DFT results

| formula | theory | electron barrier from the first layer into the second [eV] | hole barrier from the first layer into the second [eV] | calculated first layer's gap [eV] | calculated second layer's gap [eV] |
|---|---|---|---|---|---|
| In0.25Ga0.75As0.1875Sb0.8125/In0.125Ga0.875Sb on GaSb(001) | HSE06+SOC | 0.208 | -0.0899 | 0.335 | 0.453 |
| interface of ZnxCd1−xSe (x = 0.3125) with HgxMg1−xSe (x = 0.3125), pseudomorphic on Zn0.25Cd0.75Se(001) | HSE06+SOC | 0.0956 | 0.267 | 1.56 | 1.92 |